We ran r²SCAN on the complex formed by C on the O site and B on the Si site in quartz (SiO2) [No. 154] (charge +1, C1 symmetry, local vibrational mode: the 2nd highest of 4) (remark: its lab check passed, but had no case like this) and found that its Δω_harm (¹¹B→¹⁰B at defect B) is 46.5 cm^-1.

When the reaction C (adatom) + As (top layer) → C (top layer) + As (adatom) (incorporation of an adatom) on clean Si(001)-2×1, with its top layer of As (2.36 nm² cell) is calculated with r2SCAN+rVV10 (remark: not checked against measurements), the incorporation energy (negative if favorable) is -0.79 eV.

When the gas-phase dissociative ionization e⁻ + Sn(hmds) → Sn + hmds⁺ (rearranged) + 2 e⁻ (hmds: bis(trimethylsilyl)amido) is calculated with ωB97M-V//ωB97X-D3(BJ) (remark: not checked against measurements; an atom's spin-orbit lowering may be too small), the thermodynamic threshold (T = 0 K) is 8.78 eV.

We ran rev-vdW-DF2 on r2SCAN+rVV10 geometries on one H2 molecule in amorphous SiOₓ with x = 1.5 (modelled as Si44O66) (at one cell's bottleneck, in a ring of 7 Si and 7 O atoms, centred 2.29 Å from the nearest atom of the undisturbed glass, closest contact H to O 2.36 Å) (remark: not checked against measurements; the glass is a bond-switching model) and found that its permeation energy barrier ΔE_perm (top of the easiest pathway through the glass, with the free gas as zero) is 0.36 eV and its energy barrier for diffusion along the easiest path through the glass (highest point minus lowest-energy site) is 0.50 eV.